Relaxed structures from a DFT study of N on Si's site near the interface of pseudomorphic Si0.75Ge0.25 on Si(001)

They can include metastable forms and reference structures, such as a clean host or a free molecule. Learned potentials proposed many of the starting structures, and made any amorphous part.

A periodic cell (Ge30NSi209, net moment 1 μB), relaxed in r2SCAN:
240
Lattice="12.174 0 0 0 12.174 0 0 0 32.9198" pbc="T T T"
Si 7.911 0.609 0.696
Si 11.56 1.862 0.701
Si 3.034 3.042 0.718
Si 6.678 4.297 0.698
Ge 10.342 5.486 0.726
Si 1.826 6.693 0.718
Si 5.467 7.936 0.716
Ge 9.119 9.145 0.723
Ge 0.625 10.318 0.7
Si 4.264 11.576 0.725
Ge 0.007 0.036 2.1
Si 3.65 1.229 2.094
Ge 7.307 2.456 2.093
Si 10.964 3.643 2.117
Si 2.402 4.861 2.073
Si 6.104 6.12 2.067
Si 9.75 7.324 2.133
Si 1.226 8.491 2.12
Si 4.853 9.751 2.1
Si 8.469 10.991 2.099
Ge 4.244 5.515 3.45
Si 1.851 0.632 3.486
Si 5.463 1.818 3.471
Si 9.157 3.046 3.492
Si 0.595 4.292 3.475
Si 7.909 6.727 3.452
Si 11.576 7.917 3.497
Si 3.033 9.155 3.48
Si 6.666 10.371 3.476
Ge 10.299 11.586 3.512
Si 7.293 8.536 4.808
Si 2.457 10.996 4.84
Si 6.081 0.027 4.852
Si 9.713 1.263 4.914
Ge 1.192 2.457 4.895
Ge 4.861 3.646 4.889
Ge 8.528 4.897 4.871
Si 12.171 6.096 4.875
Si 3.607 7.338 4.854
Si 10.968 9.737 4.854
Si 7.877 0.664 6.242
Si 1.814 6.711 6.24
Ge 5.475 7.907 6.22
Ge 9.129 9.101 6.228
Si 4.251 11.646 6.212
Si 11.512 1.86 6.308
Si 3.019 3.078 6.299
Si 6.698 4.277 6.277
Si 10.374 5.487 6.277
Ge 0.611 10.414 6.251
Si 3.647 1.256 7.636
Si 7.295 2.468 7.638
Si 2.417 4.907 7.643
Si 6.071 6.076 7.643
Si 9.714 7.268 7.649
Si 1.194 8.533 7.591
Ge 4.877 9.817 7.604
Ge 8.529 11 7.634
Si 0 0.079 7.689
Si 10.929 3.684 7.69
Si 1.84 0.705 9.044
Si 5.469 1.883 8.989
Si 0.605 4.299 9.031
Si 4.249 5.479 9.007
Si 7.89 6.667 9.005
Ge 11.552 7.943 9.023
Ge 2.991 9.195 8.992
Si 6.697 10.377 9.02
Si 10.362 11.609 9.045
Si 9.079 3.078 9.056
Ge 6.117 0.06 10.382
Si 9.73 1.25 10.393
Si 1.288 2.545 10.447
Si 4.863 3.671 10.393
Si 8.414 4.888 10.446
Si 0.013 6.101 10.412
Ge 3.63 7.325 10.394
Ge 7.29 8.518 10.396
Si 10.928 9.785 10.423
Si 2.367 11.028 10.383
Si 7.946 0.663 11.801
Ge 11.601 1.836 11.762
Ge 10.305 5.527 11.757
Si 1.809 6.713 11.806
Si 5.452 7.906 11.802
Si 9.111 9.171 11.792
Si 0.584 10.379 11.764
Ge 4.213 11.638 11.758
Si 3.103 3.193 11.873
Si 6.571 4.326 11.869
Si 7.344 2.497 13.146
Si 1.18 8.552 13.108
Si 3.631 1.292 13.163
Ge 11.06 3.715 13.194
Si 9.582 7.316 13.152
Ge 4.846 9.76 13.162
Si 8.514 10.99 13.159
Si 0.011 12.163 13.167
Si 2.715 5.12 13.29
Si 5.724 6.107 13.294
N 4.114 5.928 14.171
Si 1.848 0.573 14.512
Ge 5.512 1.821 14.54
Si 9.156 3.099 14.537
Si 0.811 4.324 14.533
Si 7.735 6.656 14.533
Ge 11.489 7.924 14.497
Si 2.997 9.081 14.512
Si 6.716 10.347 14.543
Si 10.353 11.56 14.515
Si 3.721 7.088 15.555
Ge 9.729 1.224 15.904
Ge 1.257 2.42 15.912
Si 8.496 4.883 15.903
Ge 0.006 6.066 15.922
Si 7.311 8.513 15.897
Si 10.94 9.762 15.91
Si 2.439 10.916 15.885
Si 6.094 12.131 15.929
Si 4.921 3.559 16.035
Si 5.443 7.795 17.122
Si 1.96 6.625 17.158
Si 7.895 0.576 17.297
Si 11.576 1.817 17.297
Si 3.086 2.993 17.328
Si 6.732 4.229 17.309
Si 10.319 5.45 17.28
Si 9.133 9.112 17.265
Si 0.618 10.328 17.252
Si 4.256 11.515 17.257
Si 1.294 8.467 18.547
Si 4.85 9.636 18.549
Si 10.952 3.634 18.646
Si 2.459 4.844 18.627
Si 6.093 6.07 18.611
Si 9.751 7.288 18.628
Si 8.522 10.922 18.638
Si 0.011 12.145 18.633
Si 3.669 1.15 18.657
Si 7.32 2.397 18.663
Si 11.621 7.873 19.938
Si 6.675 10.279 19.947
Si 1.83 0.571 20.006
Si 5.487 1.788 20.008
Si 9.145 3.007 20.017
Si 0.621 4.248 19.984
Si 4.278 5.455 19.989
Si 7.917 6.68 19.982
Si 3.056 9.095 19.972
Si 10.357 11.533 19.99
Si 1.225 2.414 21.347
Si 8.523 4.85 21.349
Si 0.014 6.068 21.347
Si 3.662 7.279 21.35
Si 10.992 9.697 21.323
Si 6.089 12.114 21.335
Si 9.754 1.179 21.366
Si 4.877 3.626 21.355
Si 7.309 8.495 21.35
Si 2.446 10.916 21.351
Si 7.916 0.564 22.704
Si 11.578 1.804 22.718
Si 3.047 3.025 22.714
Si 6.702 4.238 22.716
Si 10.354 5.462 22.705
Si 1.835 6.677 22.715
Si 5.484 7.89 22.715
Si 9.152 9.103 22.693
Si 0.619 10.317 22.712
Si 4.267 11.535 22.713
Si 3.658 1.195 24.071
Si 7.309 2.401 24.066
Si 10.962 3.635 24.072
Si 2.439 4.851 24.078
Si 6.092 6.065 24.079
Si 9.746 7.284 24.073
Si 1.224 8.499 24.082
Si 4.877 9.716 24.08
Si 8.54 10.925 24.07
Si 0.013 12.15 24.075
Si 1.834 0.593 25.439
Si 5.483 1.807 25.435
Si 9.133 3.022 25.431
Si 0.61 4.248 25.44
Si 4.264 5.462 25.44
Si 7.919 6.679 25.437
Si 11.568 7.897 25.441
Si 3.049 9.116 25.442
Si 6.707 10.327 25.435
Si 10.357 11.55 25.439
Si 9.745 1.204 26.803
Si 1.222 2.423 26.801
Si 4.873 3.635 26.799
Si 8.522 4.849 26.798
Si 0.001 6.074 26.806
Si 3.655 7.29 26.802
Si 7.312 8.505 26.803
Si 10.962 9.726 26.805
Si 2.442 10.945 26.804
Si 6.094 12.157 26.798
Si 7.913 0.601 28.164
Si 11.569 1.821 28.167
Si 3.047 3.037 28.165
Si 6.694 4.249 28.165
Si 10.345 5.464 28.164
Si 1.828 6.69 28.166
Si 5.482 7.902 28.162
Si 9.133 9.125 28.167
Si 0.614 10.341 28.166
Si 4.266 11.558 28.167
Si 3.655 1.214 29.532
Si 7.301 2.426 29.532
Si 10.958 3.647 29.537
Si 2.438 4.866 29.528
Si 6.081 6.077 29.528
Si 9.735 7.294 29.525
Si 1.223 8.519 29.53
Si 4.875 9.729 29.524
Si 8.522 10.954 29.531
Si 0.006 12.17 29.528
Si 1.828 0.609 30.896
Si 5.474 1.828 30.904
Si 9.124 3.041 30.895
Si 0.615 4.264 30.894
Si 4.256 5.48 30.901
Si 7.902 6.697 30.887
Si 11.563 7.908 30.881
Si 3.054 9.126 30.893
Si 6.691 10.351 30.892
Si 10.351 11.574 30.888
Si 8.496 4.871 32.245
Si 7.275 8.519 32.249
Si 10.952 9.738 32.227
Si 2.471 10.963 32.247
Si 6.084 0.001 32.266
Si 9.741 1.221 32.265
Si 1.218 2.439 32.26
Si 4.856 3.657 32.269
Si 0.018 6.099 32.252
Si 3.649 7.307 32.273

A periodic cell (Ge30NSi209, charge +1), relaxed in r2SCAN:
240
Lattice="12.174 0 0 0 12.174 0 0 0 32.9198" pbc="T T T"
Si 7.912 0.598 0.695
Si 11.56 1.852 0.701
Si 3.034 3.032 0.719
Si 6.677 4.285 0.695
Ge 10.34 5.471 0.724
Si 1.825 6.684 0.716
Si 5.466 7.926 0.711
Ge 9.118 9.134 0.719
Ge 0.625 10.309 0.698
Si 4.265 11.566 0.723
Ge 0.005 0.022 2.099
Si 3.649 1.214 2.094
Ge 7.3 2.44 2.091
Si 10.956 3.626 2.118
Si 2.396 4.848 2.071
Si 6.097 6.107 2.061
Si 9.742 7.308 2.127
Si 1.222 8.479 2.117
Si 4.85 9.738 2.095
Si 8.466 10.975 2.096
Ge 4.24 5.495 3.446
Si 7.9 6.707 3.445
Si 1.851 0.61 3.485
Si 5.461 1.794 3.474
Si 9.148 3.019 3.493
Si 0.59 4.272 3.473
Si 11.571 7.891 3.487
Si 3.032 9.135 3.475
Si 6.662 10.351 3.472
Ge 10.298 11.562 3.509
Si 3.599 7.316 4.849
Si 7.28 8.511 4.801
Si 10.959 9.704 4.846
Si 2.457 10.972 4.839
Si 9.697 1.228 4.915
Ge 1.186 2.434 4.889
Ge 4.854 3.623 4.885
Ge 8.512 4.873 4.862
Si 12.16 6.073 4.871
Si 6.077 12.173 4.857
Si 1.807 6.681 6.233
Ge 5.465 7.878 6.216
Ge 9.116 9.073 6.218
Ge 0.61 10.362 6.235
Si 4.252 11.609 6.22
Si 7.87 0.619 6.26
Si 11.504 1.825 6.294
Si 3.015 3.044 6.294
Si 6.691 4.246 6.276
Si 10.357 5.463 6.266
Si 3.645 1.224 7.634
Si 7.286 2.435 7.64
Si 2.411 4.874 7.63
Si 6.06 6.046 7.637
Si 9.688 7.239 7.637
Si 1.198 8.494 7.598
Ge 4.871 9.775 7.617
Si 12.149 0.021 7.653
Si 10.903 3.651 7.664
Ge 8.507 10.941 7.657
Si 1.821 0.612 8.992
Si 5.467 1.847 9.001
Si 0.585 4.26 8.993
Si 4.24 5.438 9.002
Si 7.871 6.642 9.007
Ge 11.529 7.923 9.001
Ge 2.996 9.141 9.016
Si 10.357 11.564 9.039
Si 9.072 3.047 9.057
Si 6.678 10.306 9.062
Si 1.199 2.44 10.343
Ge 6.108 0.016 10.391
Si 9.706 1.204 10.377
Si 4.857 3.648 10.398
Si 8.387 4.862 10.435
Si 12.133 6.057 10.362
Ge 3.652 7.261 10.423
Si 10.93 9.751 10.43
Si 2.365 10.982 10.391
Ge 7.255 8.435 10.469
Si 3.035 3.002 11.734
Ge 10.279 5.514 11.746
Si 7.939 0.624 11.801
Ge 11.576 1.769 11.751
Si 1.762 6.699 11.758
Si 9.11 9.152 11.8
Si 0.597 10.325 11.781
Ge 4.214 11.581 11.772
Si 6.572 4.297 11.895
Si 5.423 7.787 11.936
Si 2.175 4.77 12.955
Si 7.327 2.46 13.131
Ge 10.937 3.648 13.14
Si 1.223 8.507 13.146
Si 3.616 1.237 13.165
Si 9.656 7.33 13.157
Ge 4.873 9.726 13.191
Si 8.522 10.975 13.167
Si 0.014 12.118 13.173
Si 5.867 6.004 13.494
Si 1.854 0.506 14.521
Ge 5.444 1.99 14.526
Ge 11.532 7.926 14.518
Si 3.077 8.952 14.542
Si 10.354 11.554 14.525
Si 9.094 3.09 14.558
Si 0.629 4.217 14.561
Si 7.863 6.718 14.566
Si 6.713 10.414 14.562
N 4.617 5.601 14.81
Si 4.882 4.034 15.769
Si 3.878 7.024 15.756
Si 6.069 0.08 15.913
Ge 9.738 1.232 15.91
Ge 1.269 2.37 15.919
Si 8.545 4.92 15.927
Ge 0.047 6.071 15.933
Si 7.334 8.576 15.921
Si 10.965 9.771 15.927
Si 2.481 10.842 15.892
Si 3.136 3.165 17.194
Si 1.987 6.639 17.205
Si 5.511 7.906 17.242
Si 7.89 0.62 17.295
Si 11.581 1.826 17.313
Si 6.704 4.319 17.256
Si 10.363 5.472 17.307
Si 9.157 9.149 17.287
Si 0.641 10.342 17.263
Si 4.27 11.568 17.25
Si 3.702 1.279 18.558
Si 7.298 2.467 18.619
Si 9.773 7.318 18.642
Si 1.306 8.494 18.567
Si 4.885 9.739 18.607
Si 8.534 10.969 18.643
Si 0.033 12.167 18.638
Si 10.975 3.654 18.661
Si 2.463 4.869 18.657
Si 6.131 6.121 18.65
Si 1.871 0.656 19.952
Si 5.493 1.838 19.985
Si 9.132 3.054 19.994
Si 0.631 4.27 20.009
Si 4.298 5.493 20
Si 7.952 6.713 20.014
Si 11.636 7.905 19.957
Si 3.074 9.141 19.981
Si 6.71 10.34 19.987
Si 10.372 11.571 19.994
Si 6.101 0.003 21.341
Si 11 9.734 21.33
Si 2.467 10.987 21.322
Si 9.752 1.224 21.352
Si 1.24 2.442 21.357
Si 4.89 3.66 21.358
Si 8.543 4.877 21.366
Si 0.027 6.098 21.36
Si 3.677 7.319 21.356
Si 7.329 8.533 21.367
Si 7.928 0.608 22.71
Si 11.58 1.835 22.712
Si 3.062 3.054 22.719
Si 6.715 4.264 22.722
Si 10.372 5.487 22.72
Si 1.851 6.709 22.719
Si 5.5 7.921 22.723
Si 9.169 9.134 22.708
Si 0.639 10.37 22.695
Si 4.28 11.574 22.709
Si 0.014 0.008 24.073
Si 3.667 1.224 24.076
Si 7.321 2.433 24.078
Si 10.976 3.659 24.08
Si 2.451 4.879 24.082
Si 6.102 6.091 24.083
Si 9.758 7.311 24.08
Si 1.238 8.542 24.069
Si 4.886 9.749 24.077
Si 8.546 10.959 24.072
Si 1.838 0.617 25.438
Si 5.492 1.828 25.44
Si 9.146 3.046 25.439
Si 0.625 4.27 25.444
Si 4.276 5.483 25.444
Si 7.93 6.7 25.442
Si 11.584 7.926 25.437
Si 3.059 9.142 25.439
Si 6.715 10.351 25.436
Si 10.364 11.573 25.441
Si 6.098 0.001 26.802
Si 9.752 1.223 26.807
Si 1.229 2.442 26.805
Si 4.88 3.653 26.803
Si 8.531 4.869 26.803
Si 0.011 6.097 26.803
Si 3.661 7.311 26.8
Si 7.316 8.525 26.802
Si 10.967 9.746 26.804
Si 2.444 10.965 26.802
Si 7.92 0.612 28.166
Si 11.577 1.834 28.17
Si 3.055 3.048 28.168
Si 6.702 4.261 28.167
Si 10.355 5.48 28.164
Si 1.836 6.703 28.166
Si 5.487 7.915 28.161
Si 9.139 9.136 28.166
Si 0.619 10.354 28.165
Si 4.269 11.57 28.166
Si 0.009 0.004 29.529
Si 3.658 1.222 29.533
Si 7.304 2.434 29.533
Si 10.962 3.657 29.536
Si 2.441 4.875 29.528
Si 6.083 6.086 29.526
Si 9.738 7.303 29.525
Si 1.224 8.527 29.529
Si 4.876 9.738 29.523
Si 8.525 10.962 29.531
Si 1.832 0.611 30.896
Si 5.478 1.829 30.904
Si 9.129 3.042 30.894
Si 0.619 4.266 30.894
Si 4.259 5.482 30.9
Si 7.906 6.698 30.885
Si 11.566 7.909 30.881
Si 3.056 9.127 30.891
Si 6.694 10.352 30.89
Si 10.354 11.575 30.888
Si 8.494 4.867 32.243
Si 7.274 8.516 32.245
Si 10.951 9.736 32.226
Si 2.47 10.961 32.246
Si 9.741 1.218 32.264
Si 1.218 2.437 32.26
Si 4.854 3.653 32.268
Si 0.016 6.096 32.252
Si 3.647 7.304 32.271
Si 6.084 12.172 32.264

A periodic cell (Ge30NSi209, charge +1), relaxed in r2SCAN:
240
Lattice="12.174 0 0 0 12.174 0 0 0 32.9198" pbc="T T T"
Si 7.918 0.599 0.696
Si 11.566 1.854 0.699
Si 3.041 3.03 0.716
Si 6.684 4.286 0.698
Ge 10.347 5.477 0.724
Si 1.833 6.685 0.715
Si 5.473 7.925 0.715
Ge 9.124 9.136 0.722
Ge 0.63 10.309 0.698
Si 4.274 11.563 0.723
Ge 0.02 0.028 2.096
Si 3.666 1.215 2.089
Ge 7.318 2.444 2.093
Si 10.976 3.634 2.115
Si 2.416 4.851 2.067
Si 6.116 6.11 2.066
Si 9.762 7.315 2.131
Si 1.239 8.483 2.116
Si 4.868 9.739 2.1
Si 8.482 10.98 2.099
Ge 4.258 5.498 3.446
Si 1.871 0.611 3.478
Si 5.478 1.797 3.47
Si 9.172 3.031 3.489
Si 0.614 4.277 3.467
Si 7.924 6.712 3.45
Si 11.594 7.904 3.492
Si 3.048 9.139 3.478
Si 6.684 10.352 3.478
Ge 10.316 11.574 3.51
Si 7.32 8.517 4.811
Si 10.996 9.725 4.85
Si 2.477 10.977 4.841
Si 6.097 0.005 4.854
Si 9.734 1.248 4.913
Ge 1.225 2.439 4.878
Ge 4.882 3.628 4.884
Ge 8.551 4.881 4.868
Si 0.023 6.082 4.865
Si 3.626 7.321 4.85
Si 7.896 0.644 6.239
Si 1.839 6.688 6.239
Ge 5.495 7.887 6.215
Ge 9.167 9.079 6.227
Si 4.269 11.62 6.22
Si 11.555 1.833 6.286
Si 3.046 3.054 6.294
Si 6.722 4.253 6.27
Si 10.407 5.465 6.266
Ge 0.636 10.388 6.259
Si 3.668 1.234 7.64
Si 7.315 2.444 7.638
Si 2.449 4.882 7.637
Si 6.098 6.055 7.63
Si 9.778 7.248 7.645
Si 1.225 8.503 7.601
Ge 4.892 9.785 7.611
Ge 8.563 10.977 7.627
Si 0.029 0.059 7.685
Si 10.992 3.659 7.659
Si 5.487 1.859 9.001
Si 9.153 3.023 8.998
Si 0.648 4.272 9.034
Si 4.283 5.451 9.001
Si 7.932 6.651 8.969
Ge 3.014 9.155 9.016
Si 6.718 10.369 9.006
Si 10.392 11.584 9.04
Si 1.865 0.677 9.051
Ge 11.611 7.896 9.064
Si 8.556 4.863 10.337
Ge 6.128 0.029 10.395
Si 9.754 1.22 10.389
Si 4.875 3.656 10.402
Ge 3.663 7.268 10.415
Ge 7.37 8.509 10.361
Si 10.975 9.767 10.419
Si 2.387 10.997 10.39
Si 1.311 2.519 10.451
Si 0.124 6.055 10.466
Si 6.734 4.236 11.724
Ge 10.366 5.505 11.747
Si 7.96 0.644 11.8
Ge 11.619 1.804 11.764
Si 5.495 7.927 11.771
Si 9.151 9.181 11.789
Si 0.616 10.348 11.783
Ge 4.227 11.582 11.774
Si 3.116 3.147 11.901
Si 1.924 6.637 11.931
Si 6.351 6.159 12.968
Si 7.338 2.471 13.147
Si 9.718 7.343 13.114
Si 1.235 8.521 13.126
Si 3.619 1.236 13.161
Ge 11.001 3.664 13.19
Ge 4.871 9.72 13.201
Si 8.524 10.986 13.163
Si 0.017 12.132 13.177
Si 2.671 4.94 13.485
Si 1.847 0.517 14.53
Ge 5.423 1.985 14.522
Si 9.117 3.092 14.544
Ge 11.556 7.925 14.53
Si 3.047 8.95 14.547
Si 10.351 11.558 14.525
Si 0.69 4.243 14.562
Si 7.927 6.741 14.562
Si 6.705 10.422 14.553
N 3.92 5.37 14.801
Si 4.654 3.959 15.766
Si 3.646 6.948 15.753
Si 6.035 0.073 15.912
Ge 9.698 1.221 15.912
Ge 1.208 2.363 15.934
Si 8.483 4.891 15.91
Si 7.274 8.566 15.902
Si 10.927 9.76 15.923
Si 2.446 10.839 15.894
Ge 12.158 6.038 15.952
Si 6.573 4.341 17.176
Si 5.422 7.812 17.162
Si 7.845 0.612 17.291
Si 11.527 1.812 17.321
Si 3.048 3.074 17.269
Si 10.284 5.462 17.308
Si 1.857 6.658 17.283
Si 9.104 9.133 17.277
Si 0.596 10.334 17.267
Si 4.233 11.545 17.251
Si 3.644 1.216 18.607
Si 7.211 2.48 18.567
Si 6.068 6.1 18.638
Si 9.712 7.309 18.645
Si 1.221 8.507 18.617
Si 4.827 9.675 18.556
Si 8.482 10.954 18.636
Si 12.153 12.153 18.645
Si 10.913 3.644 18.659
Si 2.401 4.848 18.669
Si 1.81 0.619 19.98
Si 5.449 1.822 19.984
Si 9.054 3.05 19.967
Si 0.568 4.254 20.018
Si 4.24 5.473 20
Si 7.89 6.698 20.005
Si 11.559 7.901 19.983
Si 3.03 9.125 19.982
Si 6.649 10.301 19.957
Si 10.317 11.552 19.994
Si 9.691 1.217 21.332
Si 10.94 9.727 21.349
Si 2.425 10.961 21.339
Si 6.059 12.149 21.323
Si 1.189 2.426 21.361
Si 4.846 3.645 21.358
Si 8.491 4.865 21.358
Si 12.15 6.087 21.367
Si 3.633 7.303 21.357
Si 7.278 8.517 21.362
Si 7.882 0.585 22.7
Si 11.524 1.822 22.704
Si 3.019 3.041 22.719
Si 6.671 4.251 22.722
Si 10.321 5.472 22.72
Si 1.807 6.696 22.72
Si 5.456 7.907 22.723
Si 9.114 9.121 22.715
Si 0.594 10.348 22.704
Si 4.243 11.563 22.709
Si 3.635 1.214 24.076
Si 7.284 2.417 24.07
Si 10.936 3.646 24.078
Si 2.416 4.868 24.081
Si 6.067 6.08 24.084
Si 9.718 7.298 24.082
Si 1.201 8.526 24.077
Si 4.853 9.739 24.078
Si 8.507 10.949 24.077
Si 12.149 12.172 24.068
Si 1.804 0.608 25.433
Si 5.461 1.819 25.439
Si 9.11 3.03 25.437
Si 0.591 4.258 25.441
Si 4.243 5.473 25.444
Si 7.896 6.688 25.445
Si 11.549 7.911 25.439
Si 3.028 9.132 25.44
Si 6.681 10.342 25.44
Si 10.332 11.56 25.441
Si 9.729 1.213 26.807
Si 1.206 2.434 26.803
Si 4.858 3.646 26.803
Si 8.506 4.858 26.802
Si 12.16 6.085 26.804
Si 3.639 7.304 26.801
Si 7.293 8.517 26.804
Si 10.944 9.736 26.805
Si 2.42 10.959 26.8
Si 6.074 12.169 26.804
Si 7.9 0.604 28.167
Si 11.557 1.826 28.169
Si 3.035 3.041 28.166
Si 6.682 4.253 28.169
Si 10.334 5.469 28.164
Si 1.816 6.695 28.165
Si 5.468 7.908 28.162
Si 9.12 9.128 28.168
Si 0.6 10.346 28.165
Si 4.248 11.564 28.166
Si 0 -0.001 29.528
Si 3.648 1.219 29.533
Si 7.295 2.429 29.534
Si 10.951 3.651 29.537
Si 2.432 4.871 29.527
Si 6.074 6.082 29.528
Si 9.727 7.297 29.524
Si 1.215 8.523 29.529
Si 4.866 9.734 29.522
Si 8.515 10.957 29.532
Si 1.825 0.607 30.896
Si 5.471 1.825 30.904
Si 9.122 3.038 30.895
Si 0.612 4.263 30.893
Si 4.253 5.478 30.9
Si 7.899 6.695 30.887
Si 11.559 7.905 30.88
Si 3.049 9.123 30.891
Si 6.687 10.348 30.89
Si 10.348 11.571 30.888
Si 8.498 4.867 32.245
Si 7.277 8.515 32.248
Si 10.954 9.734 32.226
Si 2.474 10.959 32.246
Si 9.744 1.217 32.264
Si 1.221 2.437 32.258
Si 4.859 3.653 32.268
Si 0.02 6.096 32.251
Si 3.652 7.304 32.271
Si 6.088 12.17 32.264
